Simulation summary

HSE run on Al2SSe2(110) surface (space group Imm2), 10.8 Å film finished: conduction band minimum below the vacuum level = 3.76 eV
GGA-PBEsol run on Au2BrI, nanosheet (remark: doubtful) finished: conduction band minimum below the vacuum level = 2.99 eV
optB88-vdW run on CsRb4Br5(100) surface (space group I4/mmm), 9.8 Å film finished: conduction band minimum below the vacuum level = 2.02 eV
r²SCAN run on Rb5Au3O2(100) surface (space group Pbam), 11.0 Å film finished: conduction band minimum below the vacuum level = 1.72 eV
GGA-PBEsol run on TaAsO5, (100) thin film, about 10 Å thick (on the ordered crystal's own axes), with S for the outermost O (remark: doubtful) finished: conduction band minimum below the vacuum level = 4.88 eV
vdW-DF2 run on FrScSe2 (space group P63/mmc), (11-20) surface, 8.0 Å film finished: conduction band minimum below the vacuum level = 2.56 eV
r²SCAN run on lithium cadmium borate(001) surface (space group P-1), 5.5 Å film finished: conduction band minimum below the vacuum level = 2.82 eV
optB88-vdW run on Sc2In2GaN5 (space group Immm), (010) surface, 9.1 Å film finished: conduction band minimum below the vacuum level = 3.72 eV
HSE03+SOC run on Ca2CdBi2(100) surface (space group Cmc2_1), 7.1 Å film finished: conduction band minimum below the vacuum level = 3.72 eV
r²SCAN run on TiSiC2 (space group P3m1), (11-20) surface, 9.7 Å film finished: conduction band minimum below the vacuum level = 3.16 eV
N12 run on PbCd2ZnSe4(010) surface (space group Cm), 8.5 Å film finished: conduction band minimum below the vacuum level = 3.56 eV
r²SCAN run on GaAl4N5(001) surface (space group Immm), 7.2 Å film finished: conduction band minimum below the vacuum level = 3.66 eV
GGA-PBEsol run on Cs2NaVO4 (space group P21/m), (010) surface, 9.2 Å film finished: conduction band minimum below the vacuum level = 1.71 eV
N12-SX run on CdGeO3 (space group C2/c), (001) surface, 10.5 Å film finished: conduction band minimum below the vacuum level = 4.40 eV
HISS+SOC run on LiBaGaP2(110) surface (space group C2/m), 7.6 Å film finished: conduction band minimum below the vacuum level = 2.77 eV
mBEEF run on MnPt2Se6, neutral Se on the Pt site in a sheet, 27-atom cell finished: conduction band minimum below the vacuum level = 5.02 eV